First-principles data

DFT (PBEsol) gives cubic AlHf2Ti [Fm-3m] a magnetic moment of 0.40 μ_B/atom.
r2SCAN+rVV10 gives Li2ReBr2Cl4 [P-1] (remark: not the ground state) a magnetic moment of 0.33 μ_B/atom.
HISS gives cubic CrCu3Se4 [P-43m] a magnetic moment of 0.12 μ_B/atom.
optB88-vdW predicts that orthorhombic AlCoRu [Cmcm] ((001) biaxial strain, ε = -1.6%) has a magnetic moment of 0.61 μ_B/atom.
hybrid DFT (HSE06) gives cubic AlCoNbNi [F-43m] a magnetic moment of 0.62 μ_B/atom.
hybrid DFT (HSE06) gives tetragonal CoCu4Mg2Pt [I4/mmm] (remark: not the ground state) a magnetic moment of 0.25 μ_B/atom.
r2SCAN+rVV10 predicts that trigonal CrGa2S4 [P-3m1] ((0001) biaxial strain, ε = +0.75%) has a magnetic moment of 0.55 μ_B/atom.
rev-vdW-DF2 gives tetragonal AgAsCuO4 [I-4] (under +1.5% shear between [100] and [001]) a magnetic moment of 0.14 μ_B/atom.
MS-B86bl gives Mn2IrGe [P4/mmm] a magnetic moment of 1.72 μ_B/atom.
DFT-LDA gives Co4Si [I4/m] a magnetic moment of 0.82 μ_B/atom.
DFT (r2SCAN) gives tetragonal Br2Cl4K2Mn [I4/mmm] ((001) biaxial strain, ε = +1.2%) a magnetic moment of 0.33 μ_B/atom.
LDA+U predicts that rhombohedral Ba3NiO4 [R-3c] has a magnetic moment of 0.25 μ_B/atom.
DFT-LDA gives monoclinic nickel thiogallate [C2/m] (uniaxially strained by -1.5% along [010]) a magnetic moment of 0.00 μ_B/atom.
MS-PBEl gives hexagonal CN4Ti2V3 [P-6m2] a magnetic moment of 0.12 μ_B/atom.
DFT (r2SCAN) gives cubic FeGa [Pm-3m] a magnetic moment of 1.13 μ_B/atom.
HISS predicts that tetragonal Co4NiPdY6 [I4/mmm] (uniaxially strained by +2.4% along [100]) has a magnetic moment of 0.22 μ_B/atom.
HSE12s gives orthorhombic nickel cyanamide [Cmcm] a magnetic moment of 0.00 μ_B/atom.
hybrid DFT (HSE06) predicts that TiAlO3 [R-3] (on the lattice of TiRuO3) has a magnetic moment of 0.20 μ_B/atom.
DFT (PBEsol) predicts that orthorhombic AlCo4GeIn2 [Pmmm] ((001) biaxial strain, ε = +3%) has a magnetic moment of 0.24 μ_B/atom.
hybrid DFT (HSE06) predicts that tetragonal Al4CuNiRh6 [I4/mmm] ((100) biaxial strain, ε = -0.75%) has a magnetic moment of 0.15 μ_B/atom.
PBEsol+SOC predicts that tetragonal Au2CeSi2 [I4/mmm] has a magnetic moment of 0.11 μ_B/atom.
AM05 gives trigonal Co4FeNi [P3m1] a magnetic moment of 1.59 μ_B/atom.
PBEsol+SOC gives NiAs-type ferrous telluride a magnetic moment of 0.72 μ_B/atom.
hybrid DFT (HSE06) predicts that rhombohedral CrF6Zn [R-3] (ε = +2.4% along [0001], all other strain components zero) has a magnetic moment of 0.25 μ_B/atom.